When C4 Lu1 Mn4 (space group I4/m, tetragonal) is calculated with r²SCAN, the bulk modulus is 160 GPa.
We ran r²SCAN on H3 Ni1 Ta2 (space group Cc, monoclinic) and found that its bulk modulus is 225 GPa.